Simulation summary

We ran MACE-MPA-0 (machine-learned potential) on beryllium zinc selenide (Be₂Zn₃Se₅) (R3m, No. 160) and found that its heat of formation is -0.71 eV per atom.

We ran PET-OMat-S (machine-learned potential) on intermetallic Hf₂TiAl (Fm3̄m, No. 225) and found that its heat of formation is -0.10 eV per atom.

We ran PBEsol on rubidium magnesium antimonide (RbMg₄Sb₃) (R3̄m, No. 166) and found that its heat of formation is -0.45 eV per atom.

We ran r2SCAN on cobalt niobium oxide (CoNbO₃) (R3̄, No. 148) (remark: not the ground state) and found that its heat of formation is -2.11 eV per atom.

We ran PET-MAD-S 1.6 (machine-learned potential) on zinc hafnium nitride (ZnHfN₂) (I4̄2d, No. 122) and found that its heat of formation is -1.12 eV per atom.

We ran PET-MAD-S 1.6 (machine-learned potential) on Ba2 S1 Se3 Sr2 (Pmmm, No. 47) and found that its heat of formation is -2.40 eV per atom.

When Ba2NF (R-3m) is calculated with rev-vdW-DF2 (remark: doubtful: it includes the strain energy of another functional's geometry), the heat of formation is -1.87 eV per atom.

We ran LDA on intermetallic Sc₂Au₃In₂ (R3̄m, No. 166) (remark: doubtful: it includes the strain energy of another functional's geometry) and found that its heat of formation is -0.58 eV per atom.